SrCrOsO$_6$ in P312, trigonal | r2SCAN | hole mass (in the ab plane): 0.83 m_e
Sc$_5$Si$_2$Te in I4/mcm, tetragonal | r2SCAN | field gradient Vzz (Si): 2.72 ×10²¹ V/m² | field gradient's asymmetry (Si): 0.33 | field gradient Vzz (Te): 6.54 ×10²¹ V/m² | field gradient's asymmetry (Te): 0.00
La$_2$ScRh$_3$As$_4$ in P-4m2, tetragonal | r2SCAN | quadrupole coupling size (Sc): 7.67 MHz | highest NQR line (Sc): 1.64 MHz
AgZn in I4$_1$/amd, tetragonal | r2SCAN | interband ε2 (0.5 eV): 10 | interband ε2 (0.75 eV): 20 | interband ε2 (1 eV): 34 | interband ε2 (1.25 eV): 32 | interband ε2 (1.5 eV): 21 | interband ε2 (2 eV): 13
FeNiPtCu in I-4m2, tetragonal | r2SCAN | plasma frequency: 6.07 eV | rms Fermi velocity: 6.36 ×10⁵ m/s | resistivity times mean free path: 9.72 ×10⁻¹⁶ Ω m² | lowest plasma frequency: 5.64 eV | highest plasma frequency: 6.84 eV | resistivity times mean free path along best axis: 7.21 ×10⁻¹⁶ Ω m²
KLaSe4 in P4/nbm | r2SCAN+rVV10 | electrons per atom (filled shells, K 3p): 6.0 | band centre from the valence band top (filled shells, K 3p): -13.80 eV | electrons per atom (filled shells, La 5d): 1.8 | electrons per atom (filled shells, La 4f): 0.2 | band centre from the valence band top (filled shells, La 4f): -1.68 eV | electrons per atom (filled shells, Se 4p): 4.5
SrCuGa$_2$ in Cmcm, orthorhombic | r2SCAN | resistivity times mean free path along worst axis: 19.2 ×10⁻¹⁶ Ω m²
RbK2TiBr6 in P1, No. 1 | r2SCAN+U+rVV10 | magnetisation: 0.033 T